1. GaN(000-1) surface with hydrogen adatoms, neutral Mg atom on Ga's site, H on three top atoms in four, 1.05 nm² cell: rev-vdW-DF2//r2SCAN+rVV10 (remark: r2SCAN+rVV10 missed its lab check; may include the trapping of the dopant's carrier; the polar slab has an unscreened field) ΔE_seg from layer 6 to layer 2, negative when the atom prefers layer 2 -0.30 eV, layer-6-to-layer-4 segregation energy, negative values favour segregation -0.03 eV
2. H-covered GaN(0001), neutral C atom on N's site, H on three top atoms in four, 1.05 nm² cell: HSE06-D3(BJ)//r2SCAN+rVV10 (remark: r2SCAN+rVV10 missed its lab check; the polar slab has an unscreened field) ΔE_seg from layer 6 to layer 2, negative when the atom prefers layer 2 -0.37 eV, layer-6-to-layer-4 segregation energy, negative values favour segregation -0.11 eV
3. clean AlN (10-10) facet, neutral Be atom on Al's site, 1.23 nm² cell: r2SCAN+rVV10 (remark: this method missed its lab check; a carrier lies partly on the slab's underside; includes a rearrangement of the surface; may include the trapping of the dopant's carrier) ΔE_seg from layer 6 to layer 2, negative when the atom prefers layer 2 -0.51 eV, layer-6-to-layer-4 segregation energy, negative values favour segregation -0.29 eV
4. clean GaAs(111)B(2×2) slab, neutral In atom on Ga's site, 1.66 nm² cell: RPBE//r2SCAN+rVV10 (remark: r2SCAN+rVV10 missed its lab check) ΔE_seg from layer 6 to layer 2, negative when the atom prefers layer 2 -0.17 eV, layer-6-to-layer-4 segregation energy, negative values favour segregation -0.07 eV
5. clean GaN(0001)-2×2 with Ga adatoms, neutral P atom on N's site, 1.05 nm² cell: RPBE//r2SCAN+rVV10 (remark: r2SCAN+rVV10 missed its lab check) ΔE_seg from layer 6 to layer 2, negative when the atom prefers layer 2 -1.15 eV